compound	symmetry	theory	DOS near EF (about ±0.2 eV) [states/eV per atom]
Cu4AgAl	C2/m	PBEsol+D3(BJ)	0.297